Computed values

When rhombohedral PbZn3Te4 (R3m) is calculated with HSE, the calculated min. direct gap is 1.857 eV. When InGa4Sb5 (Imm2) is calculated with HSE, the cell volume per atom is 30.1 Å³ per atom.